Simulation summary

With hybrid DFT (HSE06), we obtain for Si substituting for Sn in BaSrHgSn [F-43m] (1 in 8) (remark: doubtful: it includes the strain energy of another functional's geometry) a substitution energy of 1.1 eV.

Calculations on Ta_{Zr} in ordered Hf₁.₅Zr₀.₅BiP [P3m1] (substituted fraction x = 1/4) with hybrid DFT (HSE06) yield a substitution energy of 1.7 eV.

Calculations on Lu_{W} in WAl₅ [P6₃22] (substituted fraction x = 1/8) with hybrid DFT (HSE06) (remark: doubtful) yield a substitution energy of 1.1 eV.

Calculations on I_{Se} (next to 4 Zn) in HgZn₂SeTe₂ [P3m1] (substituted fraction x = 1/6) with vdW-DF3-opt2 yield a substitution energy of 0.6 eV.

Calculations on Sc substituting for In in AgInTe2 [I-42d] (1 in 8) with DFT-LDA (remark: doubtful: it includes the strain energy of another functional's geometry) yield a substitution energy of -1.4 eV.

With hybrid DFT (HSE06), we obtain for Zr_{Sc} in Sc₂Ru₃Ni [R-3m] (substituted fraction x = 1/8) a substitution energy of 0.2 eV.

Calculations on Cr_{Si} in Cr3Si-type trimolybdenum silicide (substituted fraction x = 1/8) with SevenNet-0 (machine-learned potential) yield a substitution energy of 1.8 eV.

Calculations on Sn_{Bi} (site 2 of 2) in Ag₂Bi₂O₂SSe [P4mm] (substituted fraction x = 1/8) with HSE06+D3(BJ) (remark: doubtful: it includes the strain energy of another functional's geometry) yield a substitution energy of 0.6 eV.